## B4AsP3 [P-43m], (110) surface
r2SCAN+rVV10 results
γ_surf: 2.15 J/m2

## intermetallic Y3Ru2In [Cmcm, #63], (110) surface plane
RPBE results
remark: on (110), nearest to Y
RPBE energy barrier for dissociative chemisorption of N2(g): 0.05 eV

## Bi2Cl6S7SeW4 [P3, #143], (0001) surface plane
r2SCAN results
γ_surf: 0.02 J/m2

## intermetallic V5Mn4Fe2 [P4/mmm, #123], (101) surface plane
r2SCAN results
γ_surf: 2.43 J/m2